First-principles data

Crystal & Case & Method & Remark & Arrhenius activation energy of molecular desorption (250 °C) [eV] & Log10 of the rate constant of molecular desorption in s⁻¹ (150 °C) & Log10 of the rate constant of molecular desorption in s⁻¹ (250 °C) & Log10 of the rate constant of molecular desorption in s⁻¹ (350 °C) \\
\hline
amorphous HfO2 with 6.7 OH per nm² & Hf(NO3)4 adsorbed on a full inhibitor layer of bis(dimethylamino)dimethylsilane (bound by SiMe2(NMe2)2 + H* → SiC4H12N* + C2H7N; 1.7 per nm²), 1.19 nm² cell & transition-state theory on optB88-vdW//r2SCAN+rVV10 & not checked against measurements; one patch of a glass that a learned potential made; with estimated vibrations & 0.69 & 9.5 & 11.0 & 12.1 \\